Crystal & System & Method & Remark & Result \\
\hline
gas-phase reaction Zn(mmp)2 → Zn(mmp) + mmp & mmp: 1-methoxy-2-methyl-2-propoxo & a collision-limit estimate on CCSD(T)//PBE0-D3(BJ) & not checked against measurements & log10 of the upper limit to the high-pressure-limit rate constant (s⁻¹) at 200 °C -26.1; log10 of the upper limit to the high-pressure-limit rate constant (s⁻¹) at 300 °C -17.8; log10 of the upper limit to the high-pressure-limit rate constant (s⁻¹) at 400 °C -11.9 \\
gas-phase reaction [Pb(OtBu)2]2 → 2 Pb(OtBu)2 & - & a collision-limit estimate on ωB97M(2)//PBE0-D3(BJ) & not checked against measurements & log10 of the upper limit to the high-pressure-limit rate constant (s⁻¹) at 200 °C 0.8; log10 of the upper limit to the high-pressure-limit rate constant (s⁻¹) at 300 °C 4.2; log10 of the upper limit to the high-pressure-limit rate constant (s⁻¹) at 400 °C 6.7 \\
gas-phase reaction ZnEtCl → ZnEt + Cl & - & a collision-limit estimate on ωB97M(2)//PBE0-D3(BJ) & not checked against measurements & log10 of the upper limit to the high-pressure-limit rate constant (s⁻¹) at 200 °C -33.1; log10 of the upper limit to the high-pressure-limit rate constant (s⁻¹) at 300 °C -24.4; log10 of the upper limit to the high-pressure-limit rate constant (s⁻¹) at 400 °C -18.2 \\
gas-phase reaction Ni(CO)3(PF3) → Ni(CO)3 + PF3 & - & a collision-limit estimate on ωB97M(2)//PBE0-D3(BJ) & not checked against measurements & log10 of the upper limit to the high-pressure-limit rate constant (s⁻¹) at 200 °C 1.9; log10 of the upper limit to the high-pressure-limit rate constant (s⁻¹) at 300 °C 4.9; log10 of the upper limit to the high-pressure-limit rate constant (s⁻¹) at 400 °C 6.9 \\
gas-phase reaction YBr3 → YBr2 + Br & - & a collision-limit estimate on ωB97M-V//PBE0-D3(BJ) & not checked against measurements & log10 of the upper limit to the high-pressure-limit rate constant (s⁻¹) at 200 °C -32.3; log10 of the upper limit to the high-pressure-limit rate constant (s⁻¹) at 300 °C -23.7; log10 of the upper limit to the high-pressure-limit rate constant (s⁻¹) at 400 °C -17.6 \\
gas-phase reaction AuCl(SMe2) → AuCl + Me2S & - & a collision-limit estimate on CCSD(T)//PBE0-D3(BJ) & not checked against measurements & log10 of the upper limit to the high-pressure-limit rate constant (s⁻¹) at 200 °C -5.9; log10 of the upper limit to the high-pressure-limit rate constant (s⁻¹) at 300 °C -1.8; log10 of the upper limit to the high-pressure-limit rate constant (s⁻¹) at 400 °C 1.1 \\
gas-phase reaction MoO2I2 → MoO2I + I & - & a collision-limit estimate on ωB97M(2)//PBE0-D3(BJ) & not checked against measurements & log10 of the upper limit to the high-pressure-limit rate constant (s⁻¹) at 200 °C -14.5; log10 of the upper limit to the high-pressure-limit rate constant (s⁻¹) at 300 °C -9.0; log10 of the upper limit to the high-pressure-limit rate constant (s⁻¹) at 400 °C -5.1 \\
gas-phase reaction SnH2(PH3) → SnH2 + PH3 & - & a collision-limit estimate on r²SCAN-D4//PBE0-D3(BJ) & not checked against measurements & log10 of the upper limit to the high-pressure-limit rate constant (s⁻¹) at 200 °C 8.0; log10 of the upper limit to the high-pressure-limit rate constant (s⁻¹) at 300 °C 9.4; log10 of the upper limit to the high-pressure-limit rate constant (s⁻¹) at 400 °C 10.4 \\
gas-phase reaction [Cd(NH2)2]2 → 2 Cd(NH2)2 & - & a collision-limit estimate on ωB97M(2)//PBE0-D3(BJ) & not checked against measurements & log10 of the upper limit to the high-pressure-limit rate constant (s⁻¹) at 200 °C 4.8; log10 of the upper limit to the high-pressure-limit rate constant (s⁻¹) at 300 °C 7.2; log10 of the upper limit to the high-pressure-limit rate constant (s⁻¹) at 400 °C 8.9 \\
gas-phase reaction BMe2(SiH3) → BMe(SiH3) + Me & - & a collision-limit estimate on CCSD(T)//PBE0-D3(BJ) & not checked against measurements & log10 of the upper limit to the high-pressure-limit rate constant (s⁻¹) at 200 °C -27.5; log10 of the upper limit to the high-pressure-limit rate constant (s⁻¹) at 300 °C -19.6; log10 of the upper limit to the high-pressure-limit rate constant (s⁻¹) at 400 °C -14.0 \\
gas-phase reaction PMe2I → PMe2 + I & - & a collision-limit estimate on PBE0-D3(BJ) & not checked against measurements & log10 of the upper limit to the high-pressure-limit rate constant (s⁻¹) at 200 °C -8.5; log10 of the upper limit to the high-pressure-limit rate constant (s⁻¹) at 300 °C -4.1; log10 of the upper limit to the high-pressure-limit rate constant (s⁻¹) at 400 °C -1.1 \\
gas-phase reaction Te(CF3)2 → Te(CF3) + CF3 & - & a collision-limit estimate on CCSD(T)//PBE0-D3(BJ) & not checked against measurements; spin-orbit coupling is treated only roughly & log10 of the upper limit to the high-pressure-limit rate constant (s⁻¹) at 200 °C -4.0; log10 of the upper limit to the high-pressure-limit rate constant (s⁻¹) at 300 °C 0.0; log10 of the upper limit to the high-pressure-limit rate constant (s⁻¹) at 400 °C 2.9 \\
gas-phase reaction Zr(NMe2) → Zr + NMe2 & - & a collision-limit estimate on CCSD(T)//PBE0-D3(BJ) & not checked against measurements; a ground state's spin is unsure; spin-orbit coupling is treated only roughly & log10 of the upper limit to the high-pressure-limit rate constant (s⁻¹) at 200 °C -21.2; log10 of the upper limit to the high-pressure-limit rate constant (s⁻¹) at 300 °C -14.6; log10 of the upper limit to the high-pressure-limit rate constant (s⁻¹) at 400 °C -9.9 \\
gas-phase reaction AsMe2(NEt2) → AsMe2 + NEt2 & - & a collision-limit estimate on r²SCAN-D4//PBE0-D3(BJ) & not checked against measurements & log10 of the upper limit to the high-pressure-limit rate constant (s⁻¹) at 200 °C -2.8; log10 of the upper limit to the high-pressure-limit rate constant (s⁻¹) at 300 °C 1.1; log10 of the upper limit to the high-pressure-limit rate constant (s⁻¹) at 400 °C 3.9 \\
gas-phase reaction Si(NMe2)3(acac) → Si(NMe2)3 + acac & acac: acetylacetonato & a collision-limit estimate on r²SCAN-D4//PBE0-D3(BJ) & not checked against measurements & log10 of the upper limit to the high-pressure-limit rate constant (s⁻¹) at 200 °C -22.4; log10 of the upper limit to the high-pressure-limit rate constant (s⁻¹) at 300 °C -14.8; log10 of the upper limit to the high-pressure-limit rate constant (s⁻¹) at 400 °C -9.4 \\
gas-phase reaction SiCl2(NH2Me) → SiCl2 + MeNH2 & - & a collision-limit estimate on PBE0-D3(BJ) & not checked against measurements & log10 of the upper limit to the high-pressure-limit rate constant (s⁻¹) at 200 °C 5.3; log10 of the upper limit to the high-pressure-limit rate constant (s⁻¹) at 300 °C 7.5; log10 of the upper limit to the high-pressure-limit rate constant (s⁻¹) at 400 °C 9.0 \\
gas-phase reaction Cu(triaz) → Cu + triaz & triaz: 1,3-diisopropyltriazenido & a collision-limit estimate on ωB97M-V//PBE0-D3(BJ) & not checked against measurements & log10 of the upper limit to the high-pressure-limit rate constant (s⁻¹) at 200 °C -12.4; log10 of the upper limit to the high-pressure-limit rate constant (s⁻¹) at 300 °C -7.3; log10 of the upper limit to the high-pressure-limit rate constant (s⁻¹) at 400 °C -3.6 \\
the gas-phase reaction [GaBr]2 → 2 GaBr & - & a collision-limit estimate on CCSD(T)//PBE0-D3(BJ) & not checked against measurements & log10 of the upper limit to the high-pressure-limit rate constant (s⁻¹) at 200 °C 9.6; log10 of the upper limit to the high-pressure-limit rate constant (s⁻¹) at 300 °C 10.8; log10 of the upper limit to the high-pressure-limit rate constant (s⁻¹) at 400 °C 11.6 \\
gas-phase reaction [Ga(SiH3)3]2 → 2 Ga(SiH3)3 & - & a collision-limit estimate on ωB97M(2)//PBE0-D3(BJ) & not checked against measurements; at the collision or kT/h limit & log10 of the upper limit to the high-pressure-limit rate constant (s⁻¹) at 300 °C 13.1; log10 of the upper limit to the high-pressure-limit rate constant (s⁻¹) at 400 °C 13.1 \\
the gas-phase reaction Zn(NH2)(NMe2) → Zn(NH2) + NMe2 & - & a collision-limit estimate on r²SCAN-D4//PBE0-D3(BJ) & not checked against measurements & log10 of the upper limit to the high-pressure-limit rate constant (s⁻¹) at 200 °C -10.7; log10 of the upper limit to the high-pressure-limit rate constant (s⁻¹) at 300 °C -5.6; log10 of the upper limit to the high-pressure-limit rate constant (s⁻¹) at 400 °C -2.0 \\
gas-phase reaction BH(NMe2)2 → B(NMe2)2 + H & - & a collision-limit estimate on ωB97M-V//PBE0-D3(BJ) & not checked against measurements & log10 of the upper limit to the high-pressure-limit rate constant (s⁻¹) at 200 °C -32.5; log10 of the upper limit to the high-pressure-limit rate constant (s⁻¹) at 300 °C -23.9; log10 of the upper limit to the high-pressure-limit rate constant (s⁻¹) at 400 °C -17.8 \\
gas-phase reaction Zr(NCO)(NMe2)3 → Zr(NMe2)3 + NCO & - & a collision-limit estimate on CCSD(T)//PBE0-D3(BJ) & not checked against measurements & log10 of the upper limit to the high-pressure-limit rate constant (s⁻¹) at 200 °C -39.5; log10 of the upper limit to the high-pressure-limit rate constant (s⁻¹) at 300 °C -29.4; log10 of the upper limit to the high-pressure-limit rate constant (s⁻¹) at 400 °C -22.2 \\
gas-phase reaction Cr(PF3)5 → Cr(PF3)4 + PF3 & - & a collision-limit estimate on CCSD(T)//PBE0-D3(BJ) & not checked against measurements & log10 of the upper limit to the high-pressure-limit rate constant (s⁻¹) at 200 °C -0.7; log10 of the upper limit to the high-pressure-limit rate constant (s⁻¹) at 300 °C 2.6; log10 of the upper limit to the high-pressure-limit rate constant (s⁻¹) at 400 °C 5.0 \\
gas-phase reaction AlF3(OH2) → AlF3 + H2O & - & a collision-limit estimate on PBE0-D3(BJ) & not checked against measurements & log10 of the upper limit to the high-pressure-limit rate constant (s⁻¹) at 200 °C 3.0; log10 of the upper limit to the high-pressure-limit rate constant (s⁻¹) at 300 °C 5.3; log10 of the upper limit to the high-pressure-limit rate constant (s⁻¹) at 400 °C 6.9 \\